[r²SCAN+rVV10] amorphous SiO2 with 4.1 OH per nm², band of the bend of OH bonded to Si (mixed with the rock of CH2 bonded to C and N; rock of CH3 bonded to C; the 2nd highest in wavenumber of 3 such; 2 modes per cell) at the reacting site after the step O-H* + Hf(NEtMe)4 → O-Hf(NEtMe)3* + HNEtMe, 1.5 nm² cell (remark: not checked against measurements; one small patch, and a learned potential made the glass; the product may have lower forms): infrared intensity (per cell, field normal to the surface) = 4.2 km/mol
[PBEsol] clean Si(001)-2×1, band of the scissor of BH2 bonded to two Ge (one mode per cell) at the reacting site after the step BH3(g) → BH2* + H* (at the two atoms of one dimer (bare Ge and bare Ge)), 2.4 nm² cell (remark: not checked against measurements; the product may have lower forms): infrared intensity (per cell, field normal to the surface) = 6.3 km/mol